Within PBEsol, Be2CdO4Zn (Pm) (-0.5% strain applied along the [100] axis) is found to have a longest distance from Be to its first shell of neighbours of 1.759 Å and a mean transverse strain of 0.129 %.